First-principles data

a-InGaZnO4 (cooling rate 3 K/ps), In atom (bonded to 6 O; to 5 O without the defect; 3.24 Å from the defect) at interstitial H (charge -1; as H on metal; nearest metals Ga at 1.7 Å, Zn at 1.8 Å, Ga at 2.5 Å, In at 2.9 Å and In at 3.2 Å) | DFT-r2SCAN (remark: such values missed their lab check, which had only other elements; a learned potential made the glass; usually not the lowest form at this charge) | ¹¹⁵In nuclear quadrupole coupling constant (C_Q): 249 MHz | asymmetry parameter η of the electric field gradient tensor: 0.66